## cubic Y2O3, missing Y atom, charge +2, spin 3/2, on the Y site with 6 O at a mean 2.28 Å, about C2 symmetry, nucleus: Y with 6 O at 2.22 to 2.32 Å, 2.29 Å from the atom with the most spin, mean of 2 alike
HSE results
remark: the state is in doubt; the ground state is unsure; the isotropic part lacks core polarization
principal ⁸⁹Y hyperfine value (smallest in size): 2.07 MHz
principal ⁸⁹Y hyperfine value (middle in size): 2.16 MHz
principal ⁸⁹Y hyperfine value (largest in size): 2.37 MHz